Simulation summary

## PbSiGe2 in P3m1, (11-20) surface, 10.6 Å film
DFT (PBE) results
mean density of states in a window of roughly ±0.2 eV centred on EF: 0.339 states/eV per atom